DFT-HSE06 run on CuBe2GaS4 (I-42m) finished: theoretical band-gap energy = 3.4 eV
DFT-r2SCAN run on ordered In0.5GaAl0.5O3 (#15) finished: theoretical band-gap energy = 2.7 eV
DFT-r2SCAN run on Ba24Ge7O36(CO4) (#119) finished: theoretical band-gap energy = 3.8 eV
DFT-HSE06 run on K2Pb2Ge2O7 (#147) finished: theoretical band-gap energy = 4.1 eV